RbAg₂F₄ (Fddd, #70) was studied in DFT-r2SCAN, where its formation energy equals -1.74 eV/atom.

The (0001) facet of MnNb₇Se₁₄ (P-6, #174) was studied in r2SCAN+rVV10, where its work function equals 4.87 eV.